Simulation summary

compound  space group  case  functional  largest local d moment surviving at long times in the paramagnet [Bohr magnetons]  largest instantaneous d-shell magnetic moment [Bohr magnetons]  m*/m_band
Ba1 Pd1 Sn1  P6_3/mmc, hexagonal  on the lattice of BaCuSn  PBEsol+DMFT  0.013  0.585  1.004
Sc2HfVO  P4/mmm  on the lattice of Sc2HfNbO  PBEsol+DMFT  1.956  2.672  2.801